harmonic transition-state theory on RPBE//rev-vdW-DF2 gives the H-transfer step from adsorbed CH$_2$CH$_2$CHC to the Ru(0001) surface, CH$_2$CH$_2$CHC* → CHCH$_2$CHC* + H* a decadic logarithm of the forward rate coefficient in s⁻¹ at 200 °C of 9.5, a decadic logarithm of the forward rate coefficient in s⁻¹ at 300 °C of 10.1, a decadic logarithm of the forward rate coefficient in s⁻¹ at 400 °C of 10.6 and a log10 of the site-normalized backward rate constant in s⁻¹ at unit coverages, 300 °C of 6.9.

harmonic transition-state theory on rev-vdW-DF2 gives SiClN(CH$_3$)$_2$ dissociation into N(CH$_3$)$_2$ and SiCl on the Si-terminated (011) surface of MnP-type RhSi (lattice axes b < a < c) (remark: this method missed its lab check on barriers) a decadic logarithm of the forward rate coefficient in s⁻¹ at 200 °C of 7.6, a decadic logarithm of the forward rate coefficient in s⁻¹ at 300 °C of 8.7 and a decadic logarithm of the forward rate coefficient in s⁻¹ at 400 °C of 9.4.

harmonic transition-state theory on optB88-vdW//rev-vdW-DF2 gives the reaction SiH$_3$N(CH$_3$)$_2$* → N(CH$_3$)$_2$* + SiH$_3$* on Si-terminated IrSi(011) (axes b < a < c) (remark: the same calculation in rev-vdW-DF2 missed its lab check on barriers; a pose with a barely broken bond is lower; it probably has a faster way to split; only an estimate, as no saddle converged) a decadic logarithm of the forward rate coefficient in s⁻¹ at 200 °C of 9.7, a decadic logarithm of the forward rate coefficient in s⁻¹ at 300 °C of 10.2 and a decadic logarithm of the forward rate coefficient in s⁻¹ at 400 °C of 10.6.

harmonic transition-state theory on optB88-vdW//rev-vdW-DF2 predicts that MoOBr$_2$* → MoBr$_2$* + O* on the Si-terminated Mo$_3$Si(110) surface (remark: the same calculation in rev-vdW-DF2 missed its lab check on barriers) has a decadic logarithm of the forward rate coefficient in s⁻¹ at 200 °C of 6.5, a decadic logarithm of the forward rate coefficient in s⁻¹ at 300 °C of 7.6, a decadic logarithm of the forward rate coefficient in s⁻¹ at 400 °C of 8.3 and a log10 of the site-normalized backward rate constant in s⁻¹ at unit coverages, 300 °C of 8.6.

harmonic transition-state theory on rev-vdW-DF2 predicts that the decomposition of NH$_3$* to NH$_2$* + H* on the (110) surface of molybdenum precovered with ethylbenzene at 1.7 molecules per square nanometer (1.75 nm² cell, PhEt: ethylbenzene) (remark: this method missed its lab check on clean surfaces' barriers; the search may have missed a lower arrangement of the layer) has a decadic logarithm of the forward rate coefficient in s⁻¹ at 200 °C of 6.9, a decadic logarithm of the forward rate coefficient in s⁻¹ at 300 °C of 7.8, a decadic logarithm of the forward rate coefficient in s⁻¹ at 400 °C of 8.5 and a log10 of the site-normalized backward rate constant in s⁻¹ at unit coverages, 300 °C of -0.9.

harmonic transition-state theory on rev-vdW-DF2 predicts that the CHCCHCHCCH* fragmentation step giving CHCCHCHC* + CH* on an W(110) slab (remark: this method missed its lab check on barriers) has a decadic logarithm of the forward rate coefficient in s⁻¹ at 200 °C of 3.0, a decadic logarithm of the forward rate coefficient in s⁻¹ at 300 °C of 4.8, a decadic logarithm of the forward rate coefficient in s⁻¹ at 400 °C of 6.1, a log10 of the site-normalized backward rate constant in s⁻¹ at unit coverages, 300 °C of 3.4 and a log10 γ at 300 °C, γ = reaction probability per gas-surface collision of 0.0.

harmonic transition-state theory on rev-vdW-DF2 gives OH* dissociation to H* and O* on Ru/Si-terminated RuSi(110) (CsCl structure) (remark: this method missed its lab check on barriers) a decadic logarithm of the forward rate coefficient in s⁻¹ at 200 °C of 1.4, a decadic logarithm of the forward rate coefficient in s⁻¹ at 300 °C of 3.3, a decadic logarithm of the forward rate coefficient in s⁻¹ at 400 °C of 4.7 and a log10 of the site-normalized backward rate constant in s⁻¹ at unit coverages, 300 °C of 2.6.

harmonic transition-state theory on r²SCAN+rVV10//rev-vdW-DF2 predicts that the reaction Pt(MeCp)(CH3)* → Pt(CH3)* + (MeCp)* on Si-terminated PtSi(011) (axes b < a < c) (remark: the same calculation in rev-vdW-DF2 missed its lab check on barriers; the saddle has no imaginary mode on a rigid slab) has a decadic logarithm of the forward rate coefficient in s⁻¹ at 200 °C of 11.5, a decadic logarithm of the forward rate coefficient in s⁻¹ at 300 °C of 11.8, a decadic logarithm of the forward rate coefficient in s⁻¹ at 400 °C of 12.0 and a log10 of the site-normalized backward rate constant in s⁻¹ at unit coverages, 300 °C of 7.0.

harmonic transition-state theory on optB88-vdW//rev-vdW-DF2 predicts that the reaction CH2CHCHCH2* + O* → CH2CHCCH2* + OH* on Rh(111) (remark: the same calculation in rev-vdW-DF2 missed its lab check on barriers) has a log10 of the site-normalized forward rate constant in s⁻¹ at unit coverages, 200 °C of -1.0, a log10 of the site-normalized forward rate constant in s⁻¹ at unit coverages, 300 °C of 1.5, a log10 of the site-normalized forward rate constant in s⁻¹ at unit coverages, 400 °C of 3.2 and a log10 of the site-normalized backward rate constant in s⁻¹ at unit coverages, 300 °C of 3.5.

harmonic transition-state theory on optB88-vdW//rev-vdW-DF2 predicts that the reaction Al(N(CH3)2)F2* → AlF2* + N(CH3)2* on Al-terminated γ-TiAl(110) (remark: the same calculation in rev-vdW-DF2 missed its lab check on barriers) has a decadic logarithm of the forward rate coefficient in s⁻¹ at 200 °C of 3.1, a decadic logarithm of the forward rate coefficient in s⁻¹ at 300 °C of 4.9, a decadic logarithm of the forward rate coefficient in s⁻¹ at 400 °C of 6.2, a log10 of the site-normalized backward rate constant in s⁻¹ at unit coverages, 300 °C of 8.9 and a log10 γ at 300 °C, γ = reaction probability per gas-surface collision of 0.0.

harmonic transition-state theory on rev-vdW-DF2 predicts that the surface reaction W(CH$_3$)$_6$_ads + H_ads → W(CH$_3$)$_5$_ads + CH$_4$_ads on Si-terminated tetragonal WSi$_2$(112) (remark: this method missed its lab check on barriers) has a log10 of the site-normalized forward rate constant in s⁻¹ at unit coverages, 200 °C of 2.2, a log10 of the site-normalized forward rate constant in s⁻¹ at unit coverages, 300 °C of 3.9, a log10 of the site-normalized forward rate constant in s⁻¹ at unit coverages, 400 °C of 5.1 and a log10 of the site-normalized backward rate constant in s⁻¹ at unit coverages, 300 °C of -6.8.

harmonic transition-state theory on r²SCAN+rVV10//rev-vdW-DF2 gives the reaction cyclo[CH2CHCHCHCHCH]* → C6H6* + H* on Al-terminated Al3Ti(110) (remark: the same calculation in rev-vdW-DF2 missed its lab check on barriers) a decadic logarithm of the forward rate coefficient in s⁻¹ at 200 °C of 6.8, a decadic logarithm of the forward rate coefficient in s⁻¹ at 300 °C of 8.0, a decadic logarithm of the forward rate coefficient in s⁻¹ at 400 °C of 8.9 and a log10 of the site-normalized backward rate constant in s⁻¹ at unit coverages, 300 °C of 3.3.

harmonic transition-state theory on optB88-vdW//rev-vdW-DF2 predicts that IrCl* dissociation to Ir* and Cl* on Ir(111) at a preadsorbed I coverage of 5.8 nm⁻² (surface cell area 1.03 nm²) (remark: the same calculation in rev-vdW-DF2 missed its lab check on clean surfaces' barriers) has a decadic logarithm of the forward rate coefficient in s⁻¹ at 200 °C of 8.1, a decadic logarithm of the forward rate coefficient in s⁻¹ at 300 °C of 8.9, a decadic logarithm of the forward rate coefficient in s⁻¹ at 400 °C of 9.4 and a log10 of the site-normalized backward rate constant in s⁻¹ at unit coverages, 300 °C of 6.3.

harmonic transition-state theory on optB88-vdW//rev-vdW-DF2 gives the reaction dmap* + NH3* → Hdmap* + NH2* on Ni(111) (Hdmap: 1-dimethylamino-2-propanol, dmap: 1-dimethylamino-2-propoxide) (remark: the same calculation in rev-vdW-DF2 missed its lab check on barriers) a log10 of the site-normalized forward rate constant in s⁻¹ at unit coverages, 200 °C of 0.3, a log10 of the site-normalized forward rate constant in s⁻¹ at unit coverages, 300 °C of 2.3, a log10 of the site-normalized forward rate constant in s⁻¹ at unit coverages, 400 °C of 3.7 and a log10 of the site-normalized backward rate constant in s⁻¹ at unit coverages, 300 °C of 9.5.

harmonic transition-state theory on optB88-vdW//rev-vdW-DF2 predicts that the reaction TiI4* + Si* → TiI3* + SiI* on Si-terminated C54-TiSi2(111) (remark: the same calculation in rev-vdW-DF2 missed its lab check on barriers; the surface itself rearranges) has a log10 of the site-normalized forward rate constant in s⁻¹ at unit coverages, 200 °C of 9.7, a log10 of the site-normalized forward rate constant in s⁻¹ at unit coverages, 300 °C of 10.2 and a log10 of the site-normalized forward rate constant in s⁻¹ at unit coverages, 400 °C of 10.5.

harmonic transition-state theory on optB88-vdW//rev-vdW-DF2 gives the reaction MoCl5* → MoCl4* + Cl* on Si-terminated tetragonal MoSi2(112) precovered with 19.4 Mo per nm² (1.24 nm² cell) (remark: the same calculation in rev-vdW-DF2 missed its lab check on clean surfaces' barriers; the surface itself rearranges; the layer rearranges into a lower form than its reference; an adsorbed state may be short-lived; it may split as it lands; the saddle has no imaginary mode on a rigid slab; may be too fast, as any rise to the separated fragments isn't counted; further bonds break past the saddle) a decadic logarithm of the forward rate coefficient in s⁻¹ at 200 °C of 10.0, a decadic logarithm of the forward rate coefficient in s⁻¹ at 300 °C of 10.5 and a decadic logarithm of the forward rate coefficient in s⁻¹ at 400 °C of 10.8.